We ran r2SCAN on an O atom (bonded to 2 Ga and 1 Zn; 2.70 Å from the defect) at an O vacancy holding one H (charge +1; as H on metal; the missing O was bonded to 2 Ga and 1 Zn; nearest metals Ga at 1.9 Å, Ga at 2.0 Å, Zn at 2.6 Å, Zn at 3.0 Å and Zn at 3.4 Å) in amorphous gallium zinc oxide with an atomic Ga:Zn ratio of 1:5 (remark: not checked against measurements; a learned potential made the glass; without the cell's charged background, about 0.2 eV higher per unit of positive charge; with the core hole its sign may differ) and found that its O 1s binding energy shift in the initial-state approximation, relative to the O mean in the pristine film is -0.02 eV and its initial-state O 1s core-level binding energy shift relative to the same atom in the defect-free structure is 0.16 eV.
When the tantalum–nitrogen complex (Ta_Zr–N_O) in monoclinic ZrO2 (charge -1, spin 1/2, on the O site with 4 Zr at a mean 2.21 Å, about C1 symmetry, nucleus: O with 2 Zr at 2.07 to 2.14 Å and 1 Ta at 2.10 Å, 2.1 Å from the atom with the most spin) is calculated with HSE06, the isotropic ¹⁷O hyperfine constant A_iso is 2.94 MHz, the anisotropic ¹⁷O hyperfine coupling constant b (A∥ = a + 2b) is -1.50 MHz, the nuclear quadrupole coupling constant of ¹⁷O is -1.43 MHz, the η is 0.38, the ∫(ρ↑ − ρ↓) dV over the atom's Voronoi cell is 0.017 electrons and the p contribution to the site's PAW-sphere spin magnetisation is -0.003 electrons.
We ran LC-ωPBE-D3(BJ)/SMD//B3LYP-D4 on the aqueous cleavage of the Ge-O bond of Ge(GeH3)3-OGeH3 (a cluster model of germanium's native oxide) by F⁻ (3 further explicit waters, etchant at 1 mol/L, associative path) (remark: this method missed its lab check; rough, as its top isn't a saddle) and found that its maximum Gibbs energy rise from the reactants or any minimum to a later transition state at 25 °C is 90.0 kJ/mol and its log₁₀(k_TST/s⁻¹) per bond (25 °C, [etchant] = 1 M) is -3.0.
We ran HSE06-D3(BJ)//r2SCAN+rVV10 on the reaction O-H* + O-P(NMe2)2* → (O)2P(NMe2)* + HNMe2 (later ligand exchange; following O-H* + P(NMe2)3 → O-P(NMe2)2* + HNMe2; the grafted P is bonded to one O of the surface) on a-SiO2 slab with a surface OH concentration of 4.1 per nm² (1.45 nm² cell) (remark: r2SCAN+rVV10 missed its lab check on barriers; a lower path may exist; one patch of a glass that a learned potential made) and found that its reaction barrier is 1.36 eV and its E(TS) − E(adsorbed products) is 1.76 eV.
We ran binary-encounter-Bethe (BEB) theory on G0W0 levels//ωB97X-D3(BJ) on gaseous CuCp(PH3) (name: (cyclopentadienyl)(phosphine)copper) (remark: not checked against measurements) and found that its peak value of the total electron ionisation cross-section Q_ion is 20.8 Å² and its electron energy at the peak of the ionisation cross section is 78 eV.
We ran r2SCAN on Ge on Hf's site in HfZrO4 (space group Pc) (net spin 0 μB at charge 0 and 1 μB at charge -1) (remark: one charge is never the lowest (negative U); from an extrapolated curve; such values missed their lab check) and found that its structural relaxation energy of the q = -1 state from the atomic positions of the q = 0 state is 1.72 eV.
When Ga on In's site in bixbyite In2O3 (space group Ia-3) (on the 8a site with 6 O neighbours at a mean 2.18 Å) is calculated with HSE06 (remark: a further charge may be stable), the only stable charge state q is 0.00 e.
When ruthenium incorporated on the germanium sublattice (Ru_Ge) in cristobalite-like GeSe2 (space group I-42d, No. 122) is calculated with DD-RSH-CAM, the shortest Ru–Se bond length, q = -3 is 2.35 angstrom and the off-center distance of the Ru dopant, charge state -3 is 0.56 angstrom.
When a Ga atom (bonded to 4 O; 2.46 Å from the defect) at interstitial H (charge +1; as a hydroxyl; nearest metals Zn at 2.4 Å, Ga at 2.5 Å, Ga at 2.5 Å, In at 2.7 Å and In at 2.8 Å) in amorphous In-Ga-Zn-O (In:Ga:Zn = 1:4:1) is calculated with HSE06 on r2SCAN geometries (remark: such values missed their lab check; a learned potential made the glass), the ⁷¹Ga NMR quadrupolar coupling parameter C_Q is 27.3 MHz.
When Cl on C's site next to Ga on Si's site in 4H-SiC (space group P63mc) (4H polytype, charge +1, spin 1/2, on the hexagonal site of C and the hexagonal site of Si, about Cs symmetry, nucleus: Ga with 3 C at 1.93 Å and 1 Cl at 2.36 Å, part of the defect, 3.9 Å from the atom with the most spin) is calculated with PBEsol on HSE06 geometries, the nuclear quadrupole coupling constant (NQCC) of gallium-69 is 102 MHz and the ∫(ρ↑ − ρ↓) dV over the atom's Voronoi cell is 0.001 electrons.
We ran harmonic transition-state theory on rev-vdW-DF2 on the reaction Ti(CH3)Cl3* + Al* → Ti(CH3)Cl2* + AlCl* on Al-terminated Al3Ti(110) (remark: this method missed its lab check on barriers) and found that its lg(kf/s⁻¹) at 200 °C, site-normalised, unit coverages is 5.7, its lg(kf/s⁻¹) at 300 °C, site-normalised, unit coverages is 7.0, its lg(kf/s⁻¹) at 400 °C, site-normalised, unit coverages is 8.0 and its log10 kb (s⁻¹ per site, unit coverages) at 300 °C is 7.0.
We ran HSE06 ΔSCF on an O atom (bonded to 2 Si at 1.62 to 1.65 Å with an angle of 137°; 2.3 Å from the defect's centre; 1.9 Å into the amorphous SiO2 from the interface) at a Si dangling bond (backed by three O) with added Br (charge 0; 2.9 Å into the amorphous SiO2 from the interface) in a stack of SiO2 film on the Si(001) substrate (remark: atoms' shifts narrowly missed their lab check; one small model of the interface) and found that its O 1s chemical shift relative to the same atom in the absence of the defect is 0.30 eV.